Calculations on orthorhombic InGa2AlAs4 [#25] (ε_biax = +2.4% in the (100) plane, all other strains zero) with HSE (remark: without LO-TO splitting) yield a top zone-centre optical mode of 359 cm^-1.
With rVV10, we obtain for orthorhombic Ge3Si [#51] (ε_biax = +3% in the (010) plane, all other strains zero) (remark: without LO-TO splitting) a top zone-centre optical mode of 353 cm^-1.
With rVV10, we obtain for rhombohedral Au2RuBr6 [#148] (with the lattice vectors of Ag2RuBr6) (remark: doubtful; without LO-TO splitting) a top zone-centre optical mode of 215 cm^-1.
With GGA-PBEsol, we obtain for trigonal BaMgAu2V2O8 [#147] (remark: without LO-TO splitting) a top zone-centre optical mode of 870 cm^-1.
With BEEF-vdW, we obtain for rhombohedral AuInO2 [#166] (remark: without LO-TO splitting) a top zone-centre optical mode of 578 cm^-1.
Calculations on Ga5AlAs6 [P3m1] with r²SCAN (remark: without LO-TO splitting) yield a top zone-centre optical mode of 376 cm^-1.
Calculations on tetragonal PdNiCu4 [#123] with GGA-PBEsol (remark: without LO-TO splitting) yield a top zone-centre optical mode of 274 cm^-1.
Calculations on ScSbF6 [C2/m] with GGA-PBEsol (remark: without LO-TO splitting) yield a top zone-centre optical mode of 580 cm^-1.